Crystal  System  Functional  Remark  Ionisation energy at the face closer to the dopants [eV]  IP (far surface) [eV]  Electron affinity of the surface near the dopants [eV]  E_vac − E_CBM at the far surface [eV]  Theoretical band-gap energy (counting any surface states) [eV]
unsupported 6-cation-layer Hf0.5Zr0.5O2 (001) slab cleaved from the antipolar Pbca phase  indexed on a 10.0 × 5.2 × 5.1 Å cell, Hf and Zr in alternate planes, bare, 2 La for Hf and 1 O vacancy per 53 Å² cell, dopants in the second cation layer  r²SCAN+rVV10  not checked against measurements; the k-mesh can miss a band edge  7.89  6.61  4.38  3.10  3.51